Simulation summary

Compound; Symmetry; Case; Method; Remark; Result
C6H6Se6; P2_1/c; -; r²SCAN+SOC; -; hole effective mass mh* harmonically averaged over directions 1.567 m0
C2H18CdN2O12S2; P-1; pressure: 1 GPa; r²SCAN+D3(BJ); doubtful; hole effective mass mh* harmonically averaged over directions 4.026 m0
AlInIr2Mg2Ti2; P-4m2; -; MVS; -; "hole effective mass mh* harmonically averaged over directions 0.682 m0; median of the optical transition energies 2.798 eV"
AlBiO3; P-3m1; -; DFT-r2SCAN; -; hole effective mass mh* harmonically averaged over directions 1.372 m0
CdMnSe2; Cm; -0.8% biaxial strain in the (001) plane; DFT-PBEsol; doubtful; hole effective mass mh* harmonically averaged over directions 0.427 m0
Ba2VO3H; Immm; -; DFT-PBEsol; doubtful: it relaxed to a cell whose proportions differ from the given one's by over 8%; "hole effective mass mh* harmonically averaged over directions 4.904 m0; Hill shear modulus 52.86 GPa; Young's modulus (Voigt–Reuss–Hill average) 135.5 GPa; maximum local spin moment 1.272 Bohr magnetons; Voigt-Reuss-Hill Poisson ratio ν_VRH 0.282; longitudinal sound velocity vl (polycrystalline) 5.309 km/s"
GeS4Si; I-4; (100) plane strained biaxially by -3%, remaining dimensions unchanged; DFT-r2SCAN; doubtful: two programs disagree under PBEsol; hole effective mass mh* harmonically averaged over directions 1.050 m0
BaIO6Rh; P312; pressure: 15 GPa; TASK; doubtful; hole effective mass mh* harmonically averaged over directions 4.143 m0
CdZn6Se7; R3m; -; vdW-DF; -; hole effective mass mh* harmonically averaged over directions 0.409 m0
Bi2NaO12RbTi4; Amm2; -; DFT-PBEsol; doubtful; hole effective mass mh* harmonically averaged over directions 1.500 m0
Sr2MgSe3; P-3m1; -; DFT (LDA); -; hole effective mass mh* harmonically averaged over directions 0.364 m0
BF5Sr; Pmn2_1; -; DFT-PBEsol; doubtful; hole effective mass mh* harmonically averaged over directions 8.423 m0
Cl6InTl; C2; biaxial ε∥ = -3.6%, (001) plane; rev-vdW-DF2; doubtful; hole effective mass mh* harmonically averaged over directions 2.216 m0
Hg2MgTe4Zn; P-4m2; uniaxial [001] strain of -1%; r²SCAN+rVV10+SOC; -; hole effective mass mh* harmonically averaged over directions 0.114 m0
Li2O6SiTe; R3; -; mBEEF; -; hole effective mass mh* harmonically averaged over directions 3.472 m0
Pb3SeO6; R-3; on the lattice of Ba3SeO6; SCAN+rVV10; -; hole effective mass mh* harmonically averaged over directions 0.926 m0
CaPb2Se4Sr; Imma; -; DFT-r2SCAN; doubtful; hole effective mass mh* harmonically averaged over directions 0.625 m0
As3Be4Cs; P4/mmm; +3% strain along the [001] axis, no transverse cell relaxation; PBEsol+D3; -; "hole effective mass mh* harmonically averaged over directions 0.245 m0; strain energy 3.743 meV per atom; σ (uniaxial, tension positive) 2.203 GPa"
Al3As6BGa2; Cm; (010) plane strained biaxially by +2.4%, remaining dimensions unchanged; DFT-r2SCAN; -; "hole effective mass mh* harmonically averaged over directions 0.174 m0; strain energy 14.89 meV per atom; average in-plane stress (tensile positive) 4.427 GPa"
Ba5Bi2OS; P4/mmm; -; DFT-r2SCAN; -; "hole effective mass mh* harmonically averaged over directions 0.238 m0; Hill shear modulus 21.48 GPa; Young's modulus (Voigt–Reuss–Hill average) 53.68 GPa; single-crystal elastic constant C11 67.83 GPa; single-crystal elastic constant C12 18.64 GPa"
Cl6MgZn2; C2/m; -; r²SCAN+rVV10; doubtful; hole effective mass mh* harmonically averaged over directions 1.504 m0
CaMg2Hg3O6; C2/m; -; DFT-r2SCAN; -; hole effective mass mh* harmonically averaged over directions 1.292 m0
Br2Ca3ClP; P4/mmm; -; DFT-PBEsol; -; "hole effective mass mh* harmonically averaged over directions 0.384 m0; Hill shear modulus 26.65 GPa; Young's modulus (Voigt–Reuss–Hill average) 65.81 GPa; single-crystal elastic constant C11 100.0 GPa; single-crystal elastic constant C12 14.21 GPa"
Hf2O8SiTi; P2/m; -; DFT-r2SCAN; -; hole effective mass mh* harmonically averaged over directions 1.865 m0
O12WY6; R-3; -; DFT-PBEsol; doubtful; hole effective mass mh* harmonically averaged over directions 2.112 m0
GeH8; I-4m2; pressure: 1 GPa; GLLB-SC; -; hole effective mass mh* harmonically averaged over directions 2.994 m0
LiLuNiPb; F-43m; biaxial ε∥ = +1.5%, (001) plane; rev-vdW-DF2; doubtful: the gap is so narrow that the bands may be inverted; hole effective mass mh* harmonically averaged over directions 0.217 m0
BaCaSbBr; R-3m; -; LAK; doubtful; hole effective mass mh* harmonically averaged over directions 2.299 m0
C8H26Al2N4; P-1; pressure: 1.5 GPa; DFT (LDA); doubtful; hole effective mass mh* harmonically averaged over directions 2.961 m0
C5H4O3; P2_1/c; pressure: 4 GPa; r²SCAN+D3(BJ); -; hole effective mass mh* harmonically averaged over directions 3.400 m0
ClI5K2Na4; C2/m; fixed Na4Ag2I5Cl cell; DFT-r2SCAN; -; hole effective mass mh* harmonically averaged over directions 0.821 m0
KCO2H; Cmcm; biaxial ε∥ = -1%, (100) plane; AM05; -; hole effective mass mh* harmonically averaged over directions 2.832 m0